First-principles data

Compound  Symmetry  Method  Remark  Result
orthorhombic MgAlSi  Pnma, No. 62  DFT-r2SCAN  -  position of the reflectivity dip 590 nm; dip reflectance 53 %
hexagonal CuGa  P6/mmm, No. 191  DFT-r2SCAN  -  resistivity–mean free path product along the worst axis 11.1 ×10⁻¹⁶ Ω m²
tetragonal LiZrP  I4/mmm, No. 139  DFT-r2SCAN  -  bare intraband plasma frequency ħω_p 3.94 eV; minimum unscreened plasma energy over polarizations 3.10 eV; lowest plasmon energy 17.97 eV; opaque-surface solar absorptance α_sol 50 %; fraction of daylight transmitted by a 10-nm-thick film 35 %; bandwidth of hyperbolic dispersion 0.00 eV
rhombohedral Am3O3S  R-3, No. 148  DFT-r2SCAN  -  ⟨V_Bader⟩(Am) 22.1 Å³; ⟨V_Bader⟩(O) 14.0 Å³; ⟨V_Bader⟩(S) 28.0 Å³
orthorhombic BaAgScTe2Se  Cmcm, No. 63  r2SCAN+rVV10  -  electric field gradient (EFG) Vzz at selenium nuclei 2.69 ×10²¹ V/m²; quadrupole asymmetry parameter for selenium 0.66
rhombohedral Rb2Cu3AcF12  R-3m, No. 166  DFT-r2SCAN  -  Cu–F nearest-neighbor distance 1.87 angstrom; Ac–F nearest-neighbor distance 2.56 angstrom; Rb–F nearest-neighbor distance 2.70 angstrom
monoclinic Cs2KCu2Br6  C2/m, No. 12  r2SCAN+rVV10  -  local magnetic moment on Cu 0.30 Bohr magnetons
orthorhombic Lu2RuB6  Pbam, No. 55  DFT-r2SCAN  -  mean Bader effective charge QB of Lu 1.72 e; mean Bader effective charge QB of Ru -0.03 e; mean Bader effective charge QB of B -0.57 e
tetragonal Ti2PdPt  P4/mmm, No. 123  DFT-r2SCAN  -  electric field gradient (EFG) Vzz at titanium nuclei -0.69 ×10²¹ V/m²; quadrupole asymmetry parameter for titanium 0.36; absolute value of eQV_zz/h at the titanium nucleus 4.11 MHz; position of the highest-frequency peak in the titanium NQR spectrum 0.870 MHz; electric field gradient (EFG) Vzz at palladium nuclei -0.63 ×10²¹ V/m²; quadrupole asymmetry parameter for palladium 0.00
orthorhombic ZrP2S6  Fdd2, No. 43  r2SCAN+rVV10  elastically unstable  11 component of the elastic stiffness tensor in Voigt notation 16.5 GPa; 12 component of the elastic stiffness tensor in Voigt notation 8.9 GPa; 13 component of the elastic stiffness tensor in Voigt notation 3.7 GPa; 22 component of the elastic stiffness tensor in Voigt notation 21.5 GPa; 23 component of the elastic stiffness tensor in Voigt notation 15.6 GPa; 33 component of the elastic stiffness tensor in Voigt notation 48.1 GPa
orthorhombic CsNa2Gd2(BO3)(PO4)2  Cmcm, No. 63  DFT-r2SCAN  -  electric field gradient (EFG) Vzz at boron nuclei 2.59 ×10²¹ V/m²; quadrupole asymmetry parameter for boron 0.05; absolute value of eQV_zz/h at the boron nucleus 2.55 MHz; position of the highest-frequency peak in the boron NQR spectrum 1.27 MHz; electric field gradient (EFG) Vzz at phosphorus nuclei 0.69 ×10²¹ V/m²; quadrupole asymmetry parameter for phosphorus 0.82
monoclinic LaNpO5  C2/c, No. 15  DFT-r2SCAN  -  volume per atom 17 Å³/atom